Calculated properties

1. wurtzite aluminum nitride [P63mc], Hf_{Al}-Ge_{Al} complex, charge +1, spin 1/2, about C1 symmetry, nucleus: Al with 4 N at 1.87 to 1.90 Å, 3.15 Å from the atom with the most spin: HSE06 hybrid DFT (remark: this charge is never the stable one) e²qQ/h of ²⁷Al -2.80 MHz, nuclear quadrupole coupling asymmetry η 0.32, spin density integrated over the atom's Voronoi cell 0.010 electrons, local s-channel spin population (PAW-sphere projection) 0.002 electrons, p contribution to the site's PAW-sphere spin magnetisation 0.003 electrons, d-projected spin magnetization within the atom's PAW sphere 0.002 electrons
2. α-aluminum oxide [R-3c], Ag_{Al}, charge 0, spin 1, about C3 symmetry, nucleus: Al with 6 O at 1.85 to 1.97 Å, 2.84 Å from the atom with the most spin, mean of 3 alike: DD-PBE0 on HSE06 geometries e²qQ/h of ²⁷Al -1.93 MHz, spin density integrated over the atom's Voronoi cell -0.004 electrons